Y2GeS [R-3m]; PET-OMat-S (machine-learned potential); elastic constant C44: 57.59 GPa; Poisson's ratio (Hill average): 0.268; longitudinal speed of sound in a polycrystal: 4.925 km/s; transverse speed of sound in a polycrystal: 2.774 km/s; elastic Debye temperature: 320.6 K
HfTiCu [P4/mmm]; DFT-PBEsol; elastic constant C44: 81.12 GPa; Drude plasma energy (mean over directions): 3.126 eV; Drude plasma energy (in the basal plane): 3.336 eV; Drude plasma energy (along c): 2.656 eV; resistivity times mean free path, ρλ (mean over directions): 18.25 10⁻¹⁶ Ω m²; resistivity times mean free path, ρλ (in the basal plane): 15.45 10⁻¹⁶ Ω m²
Ba2Au [R-3m]; PET-OMAD-S (machine-learned potential); elastic constant C44: 7.02 GPa; Poisson's ratio (Hill average): 0.295; longitudinal speed of sound in a polycrystal: 1.906 km/s; transverse speed of sound in a polycrystal: 1.028 km/s; elastic Debye temperature: 95.35 K
CsPbInCl6 [P312]; MACE-MPA-0 (machine-learned potential); elastic constant C44: 3.85 GPa; Poisson's ratio (Hill average): 0.320; longitudinal speed of sound in a polycrystal: 2.176 km/s; transverse speed of sound in a polycrystal: 1.120 km/s; elastic Debye temperature: 109.4 K
BaCaMo2N2 [P-4m2]; PET-MAD-S 1.6 (machine-learned potential); elastic constant C44: 45.86 GPa; Poisson's ratio (Hill average): 0.277; longitudinal speed of sound in a polycrystal: 5.424 km/s; transverse speed of sound in a polycrystal: 3.011 km/s; elastic Debye temperature: 372.7 K
WNb2AlC2 [P3m1]; PET-OMat-S (machine-learned potential); elastic constant C44: 134.5 GPa; Poisson's ratio (Hill average): 0.266; longitudinal speed of sound in a polycrystal: 6.353 km/s; transverse speed of sound in a polycrystal: 3.585 km/s; elastic Debye temperature: 500.9 K
HgHfF6 [R-3]; PET-MAD-S 1.6 (machine-learned potential) (remark: doubtful: it relaxed to a cell whose proportions differ from the given one's by over 8%); elastic constant C44: 14.62 GPa; Poisson's ratio (Hill average): 0.191; longitudinal speed of sound in a polycrystal: 1.914 km/s; transverse speed of sound in a polycrystal: 1.182 km/s; elastic Debye temperature: 153.2 K
TiPdNiGa [F-43m]; DFT-r2SCAN; elastic constant C44: 69.07 GPa; Poisson's ratio (Hill average): 0.416
CGe13 [I-4m2]; PET-OMat-S (machine-learned potential); elastic constant C44: 54.34 GPa; Poisson's ratio (Hill average): 0.212; Vickers hardness (empirical estimate): 6.671 GPa; longitudinal speed of sound in a polycrystal: 4.840 km/s; transverse speed of sound in a polycrystal: 2.925 km/s; elastic Debye temperature: 343.7 K
Sc2Pd3Sn2 [R3m]; PET-OMAD-S (machine-learned potential); elastic constant C44: 36.26 GPa; Poisson's ratio (Hill average): 0.359; longitudinal speed of sound in a polycrystal: 4.385 km/s; transverse speed of sound in a polycrystal: 2.054 km/s; elastic Debye temperature: 259.3 K
Ga4AlBAs6 [P3m1]; DFT-PBEsol; elastic constant C44: 40.68 GPa; Poisson's ratio (Hill average): 0.253; Vickers hardness (empirical estimate): 6.742 GPa; longitudinal speed of sound in a polycrystal: 5.191 km/s; transverse speed of sound in a polycrystal: 2.986 km/s; elastic Debye temperature: 356.9 K
Ga2Al2P3Sb [R3m]; DFT (LDA); elastic constant C44: 38.62 GPa; Poisson's ratio (Hill average): 0.260; Vickers hardness (empirical estimate): 6.556 GPa; longitudinal speed of sound in a polycrystal: 5.865 km/s; transverse speed of sound in a polycrystal: 3.340 km/s; elastic Debye temperature: 395.9 K
Al2BP2As [P3m1]; PET-MAD-S 1.6+D3(BJ) (machine-learned potential); elastic constant C44: 54.40 GPa; Poisson's ratio (Hill average): 0.236; Vickers hardness (empirical estimate): 9.184 GPa; longitudinal speed of sound in a polycrystal: 7.550 km/s; transverse speed of sound in a polycrystal: 4.440 km/s; elastic Debye temperature: 558.1 K
V2Pd5Rh [I4/mmm]; SevenNet-l3i5 (machine-learned potential); elastic constant C44: 98.49 GPa; Poisson's ratio (Hill average): 0.331; longitudinal speed of sound in a polycrystal: 5.329 km/s; transverse speed of sound in a polycrystal: 2.681 km/s; elastic Debye temperature: 365.5 K
In3Al5P6Sb2 [R3m]; PET-MAD-S 1.6 (machine-learned potential); elastic constant C44: 30.81 GPa; Poisson's ratio (Hill average): 0.283; Vickers hardness (empirical estimate): 5.098 GPa; longitudinal speed of sound in a polycrystal: 5.377 km/s; transverse speed of sound in a polycrystal: 2.958 km/s; elastic Debye temperature: 338.2 K
Rb2CrH5 [P4/mmm]; PET-OMat-S (machine-learned potential) (remark: not the ground state); elastic constant C44: 11.33 GPa; Poisson's ratio (Hill average): 0.240; longitudinal speed of sound in a polycrystal: 3.669 km/s; transverse speed of sound in a polycrystal: 2.146 km/s; elastic Debye temperature: 268.3 K
Au2CdSiTe4 [I-42m]; N12; elastic constant C44: 25.20 GPa; highest zone-centre vibration of the computed cell: 336.2 cm⁻¹; Poisson's ratio (Hill average): 0.346; longitudinal speed of sound in a polycrystal: 3.218 km/s; transverse speed of sound in a polycrystal: 1.561 km/s; elastic Debye temperature: 167.3 K
SrGa3Al4 [P4/mmm]; PET-OMat-S (machine-learned potential); elastic constant C44: 40.07 GPa; Poisson's ratio (Hill average): 0.289; longitudinal speed of sound in a polycrystal: 4.806 km/s; transverse speed of sound in a polycrystal: 2.620 km/s; elastic Debye temperature: 316.3 K
SrCaCu2Ga2 [P-3m1]; MACE-MPA-0 (machine-learned potential); elastic constant C44: 24.85 GPa; Poisson's ratio (Hill average): 0.276; longitudinal speed of sound in a polycrystal: 3.710 km/s; transverse speed of sound in a polycrystal: 2.063 km/s; elastic Debye temperature: 242.6 K
HInSe2 [R3m]; PBEsol+D3(BJ) (remark: doubtful); elastic constant C44: -3.23 GPa
LiZrIrSn [F-43m]; AM05; elastic constant C44: 106.2 GPa; Poisson's ratio (Hill average): 0.276; longitudinal speed of sound in a polycrystal: 5.022 km/s; transverse speed of sound in a polycrystal: 2.795 km/s; elastic Debye temperature: 364.1 K
SrZnGeS4 [I-4]; PET-OMat-S+D3(BJ) (machine-learned potential); elastic constant C44: 20.65 GPa; Poisson's ratio (Hill average): 0.266; longitudinal speed of sound in a polycrystal: 4.224 km/s; transverse speed of sound in a polycrystal: 2.385 km/s; elastic Debye temperature: 276.9 K
Mg2Hg2STe3 [R3m]; MACE-MPA-0 (machine-learned potential); elastic constant C44: 12.38 GPa; Poisson's ratio (Hill average): 0.327; longitudinal speed of sound in a polycrystal: 3.253 km/s; transverse speed of sound in a polycrystal: 1.650 km/s; elastic Debye temperature: 171.1 K
HfCuGa [P-6m2]; SevenNet-l3i5 (machine-learned potential); elastic constant C44: 43.01 GPa; Poisson's ratio (Hill average): 0.375; longitudinal speed of sound in a polycrystal: 4.122 km/s; transverse speed of sound in a polycrystal: 1.841 km/s; elastic Debye temperature: 243.4 K